HSE06 gives Ca3Sn2O7 [Cmc21] a calculated band-gap energy of 4.53 eV. r2SCAN gives Hf₃BOTe [Pmma] a calculated band-gap energy of 0.00 eV. r2SCAN gives Ac₄Bi₂O [I4/mmm] a calculated band-gap energy of 0.00 eV. GW (G₀W₀@r2SCAN) predicts that LiZn2PSe [R3m] (start: r²SCAN) has a calculated band-gap energy of 2.38 eV. HSE06 gives La3TaS7 [P63] a calculated band-gap energy of 2.40 eV. HSE06+D3 gives Sn5Sb5O17F3 [P1] a calculated band-gap energy of 2.17 eV. G0W0 with spin-orbit coupling gives CsMgBi [P63/mmc] a calculated band-gap energy of 0.48 eV. HSE06 gives SrAs [P6̄2m] a calculated band-gap energy of 0.65 eV. HSE06 predicts that Zn2SnSiAs4 [I-42m] has a calculated band-gap energy of 0.78 eV. r2SCAN+U+rVV10 predicts that MoB2O6 [P2/c] has a calculated band-gap energy of 3.04 eV. HSE06 predicts that Li₂CdTiO₄ [I4̄2m] has a calculated band-gap energy of 4.53 eV. HSE06 gives anti-Ruddlesden–Popper Ca₄As₂O a calculated band-gap energy of 1.94 eV. r2SCAN0 gives ReO3-type aluminum fluoride a calculated band-gap energy of 11.59 eV. Experiment gives AlF3 (R-3c) a band gap of 11.0 eV (approximate value). r2SCAN gives Sr₄HfGe₃O₁₂ [Im3̄m] a calculated band-gap energy of 3.10 eV. r2SCAN gives MgMnN₂ [Pnma] a calculated band-gap energy of 0.22 eV. r2SCAN gives GaSi22O44(AsO4) [C2] a calculated band-gap energy of 4.34 eV. r2SCAN gives Zr₁₂PdC₈Sb₈ [R3̄m] a calculated band-gap energy of 0.00 eV. HSE06 gives BiGa(BO₃)₂ [R3̄] a calculated band-gap energy of 5.45 eV. HSE06 predicts that BaSr₂Cu₂Sc₂O₅Se₂ [I4/mmm] has a calculated band-gap energy of 2.84 eV. HSE06 gives Cs₅C₆ [C222₁] a calculated band-gap energy of 0.00 eV. r2SCAN+rVV10 gives Rb3Ga5As14 [P23] a calculated band-gap energy of 0.49 eV. HSEsol gives Pb₃₁TeSe₃₂ [C2/m] a calculated band-gap energy of 0.29 eV. HSE06 gives Bi₂CdZnO₄Cl₂ [Pm] a calculated band-gap energy of 4.25 eV. r2SCAN gives aluminum telluride (Al₂Te₃) [Cc] a calculated band-gap energy of 1.78 eV. Experiment gives Al2Te3 (phase not stated) a band gap of 2.4 eV. r2SCAN gives NaRh₃GeO₈ [R3̄m] a calculated band-gap energy of 0.19 eV. HSE06+D3 gives NaMoSe₂ [P1̄] (non-spin-polarized) a calculated band-gap energy of 1.24 eV. HSE06 gives Sr₅Sn₂P₆ [Pbam] a calculated band-gap energy of 1.01 eV. r2SCANh gives Sr4ZrTi3O12 [Pmmm] a calculated band-gap energy of 3.33 eV. r2SCANh predicts that SrTe₂O₇ [P2₁2₁2₁] has a calculated band-gap energy of 3.31 eV. HSE06 gives Pb₂₆BeS₂₇ [I4/mmm] a calculated band-gap energy of 0.91 eV. HSE06 gives Sr₄Pb₄FeAl₃V₄O₂₄ [P4̄3m] a calculated band-gap energy of 2.24 eV. QSGW gives rock-salt magnesium selenide a calculated band-gap energy of 4.04 eV. In experiments on MgSe (zinc blende, F-43m), the band gap is 4.05 eV (300 K).